First-principles data

crystal; space group; method; SOC-induced valence-band spin splitting [meV]; VB spin-splitting coefficient α [eV Å]; conduction-band spin splitting Δ_c [meV]; conduction-band spin-splitting coefficient α [eV Å]
TlV2SbO8; #62; r2SCAN with spin–orbit coupling; 0.00; 0.00; 0.00; 0.00